Calculated properties

When the N_O–La_Hf complex in HfSiO4 (space group I4_1/amd, #141) (energetically preferred configuration in each charge state) is calculated with hybrid DFT (HSE06) (remark: the pair may not be bound; the supercell may bias an open shell's anisotropy; not checked against measurements), the (0/-1) charge transition level above the VBM at -1.5% hydrostatic volume change is 2.084 eV, the (0/-1) charge transition level above the VBM at +1.5% hydrostatic volume change is 2.079 eV, the (0/-1) charge transition level above the VBM at -2% biaxial strain in the (001) plane is 2.055 eV, the (0/-1) charge transition level above the VBM at +2% biaxial strain in the (001) plane is 2.097 eV, the defect level E(0/-1) − E_v in the most stable orientation, uniaxially stressed along [100] to -1% strain is 2.090 eV and the defect level E(0/-1) − E_v in the most stable orientation, uniaxially stressed along [100] to +1% strain is 2.102 eV.

When Te_O in monoclinic ZrO2 (space group P2_1/c, #14) (charge -1, spin 1/2, on the O site with 3 Zr at a mean 2.09 Å, about C1 symmetry, nucleus: O with 4 Zr at 2.11 to 2.28 Å, 2.11 Å from the atom with the most spin) is calculated with r2SCAN on HSE06 geometries, the nuclear quadrupole coupling constant of ¹⁷O is -0.49 MHz and the N↑ − N↓ in the atom's Voronoi cell is 0.065 electrons.

When Ba_Ga in zinc-blende GaSb (space group F-43m, #216) is calculated with r2SCAN+rVV10 with HSE06 band edges (remark: this method missed its lab check), the highest stable charge state is 1 e and the lowest stable charge state is -1 e.

We ran ωB97M-V/C-PCM//B3LYP-D4 on the aqueous oxidation of the Ge-Ge bond of GeH-Ge at a corner of a ten-atom cage cut from germanium and capped with H, as on a (111) face (a cluster model of germanium) by HO2⁻ (3 further explicit waters, etchant at 1 mol/L, an alternative to the lowest path found, one-step oxidation) (remark: this method missed its lab check; probably too high, as this functional overestimates saddles with a long O-O bond; ωB97M-V's barriers for Ge and SiGe are far above those from measured etch rates) and found that its ΔG‡(25 °C, largest rise from reactants or any earlier minimum) is 118.8 kJ/mol.

We ran harmonic transition-state theory on rev-vdW-DF2 on CH2CNCH2(ads) → CH2NCCH(ads) + H(ads) on Al/Cu-terminated η2-CuAl(001) in the b < c < a axis setting (remark: this method missed its lab check on barriers) and found that its log₁₀ of the forward rate constant k_f (s⁻¹) at 200 °C is -2.6, its log₁₀ of the forward rate constant k_f (s⁻¹) at 300 °C is 0.3, its log₁₀ of the forward rate constant k_f (s⁻¹) at 400 °C is 2.4 and its log10 of the reverse reaction rate per site in s⁻¹ at unit coverages and 300 °C is 2.2.

When the reaction Hf(NH2)3* + F* → Hf vacancy + HfF(NH2)3(g) at a top Hf atom (originally bonded to 6 F) on HfF4(100) surface (cell area 1.52 nm²) is calculated with rev-vdW-DF2//r2SCAN+rVV10 (remark: not checked against measurements), the desorption energy of the volatile etch product is 3.80 eV.

When the aqueous cleavage of the Si-O bond of Si(CH3)2-O in the ring Si(CH3)2O(SiH2O) (a cluster model of a low-k organosilicate) by F⁻ (microsolvated by 3 extra waters, 1 mol/L etchant, associative route) is calculated with LC-ωPBE-D3(BJ)/SMD//B3LYP-D4 (remark: this method missed its lab check), the ΔG‡(TS1) vs. separated reactants (Si–F formation, 25 °C) is 40.1 kJ/mol, the ΔG(separated reactants → intermediate adduct) at 25 °C is 15.3 kJ/mol, the Gibbs free energy of TS2 (Si–O bond cleavage) relative to the separated reactants at 25 °C is 20.7 kJ/mol and the Gibbs free energy change from the separated reactants to the product complex at 25 °C is -51.8 kJ/mol.

We ran PBEsol ΔSCF on r2SCAN+rVV10 geometries on a C atom (in C2H6N; bonded to 3 H and N; one of 2 alike) of the adsorbed product of the step ZrCp(NMe2)3 → Zr(C5H5)(NMe2)2* + NMe2* on clean wurtzite ZnO(10-10) (coverage = 0.75/nm2) (remark: its lab check passed, but had no case like this; the product may have lower forms) and found that its E_B(C 1s) (adsorbate-free surface E_vac = 0, calibrated to one experimental line) is 290.10 eV.

We ran LAK with a full core hole on r2SCAN geometries on a random O atom in a-In–Ga–Zn–O with cation ratio In:Ga:Zn = 10:1:1 (non-defective) (remark: such values missed their lab check; a learned potential made the glass) and found that its center of gravity of the O K-edge absorption spectrum between 528 and 548 eV (broadened by 1 eV, calibrated against the measured peak of ZnO, highest of 56 sites) is 538.86 eV, its 1-sigma spread of the intensity-weighted mean energy of the O K-edge absorption over 56 sites is 0.25 eV, its site-averaged O K-edge NEXAFS centroid for the 5 atoms with a first coordination shell of 2 In and 1 Ga (528–548 eV window, 1 eV broadening, calibrated to the experimental peak position of ZnO) is 538.30 eV, its site-averaged O K-edge NEXAFS centroid for the 3 atoms with a first coordination shell of 2 In and 1 Zn (528–548 eV window, 1 eV broadening, calibrated to the experimental peak position of ZnO) is 538.48 eV, its O K-edge NEXAFS centroid position (528 to 548 eV, broadened by 1 eV, energy axis calibrated on the experimental ZnO peak, mean of the 14 absorbing sites with a first coordination shell of 3 In) is 538.26 eV and its site-averaged O K-edge NEXAFS centroid for the 7 atoms with a first coordination shell of 3 In and 1 Ga (528–548 eV window, 1 eV broadening, calibrated to the experimental peak position of ZnO) is 538.44 eV.

When a single Co adatom on two layers of pseudomorphic Ni on Cu(100) is calculated with transition-state theory on RPBE with PBEsol's prefactor (remark: not checked against measurements; the added element's arrangement is assumed), the rate constant k_hop(25 °C) per path, easiest direction is 1.1 s⁻¹, the rate constant k_hop(100 °C) per path, easiest direction is 350 s⁻¹, the rate constant k_hop(250 °C) per path, easiest direction is 260000 s⁻¹ and the rate constant k_hop(400 °C) per path, easiest direction is 1e+07 s⁻¹.

When C_N in wurtzite AlN (space group P6_3mc, #186) (C relaxed into a vacancy–C_i-like complex with q = +5, phonon–electron scattering omitted, directional avg.) is calculated with HSE06 (partly with r2SCAN force constants) + T-matrix and Boltzmann transport (remark: the same calculation in r2SCAN missed its lab check on dopants that give free carriers; the defect's scattering is probably a little low; rough, as it's largely extrapolated to long waves; the force constants are rough), the κ_ph (T = 300 K, n_def = 1 × 10²¹ cm⁻³) is 28.9 W m⁻¹ K⁻¹.

We ran DFT (r2SCAN) on carbon-doped BAs (F-43m) with a dopant concentration of 5.7×10²⁰ atoms/cm³ (1.56% of the arsenic replaced) (neutral dopants arranged periodically, fixed undoped r2SCAN cell, without spin-orbit interaction) (remark: not checked against measurements) and found that its number of free holes contributed by each dopant atom is 1.